Compound, Symmetry, Case, Theory, Remark, ΔE for the lowest-energy S↔W site swap [eV]
WTeS, P63mc, elements: S and W, r²SCAN, another defect is cheaper, 10.09